DFT results

We ran HSE06 hybrid DFT on Cs3SO4F (P-43m) and found that its a-axis length is 5.977 Å, its density is 3.996 g/cc and its mean nearest-neighbor separation is 2.151 Å.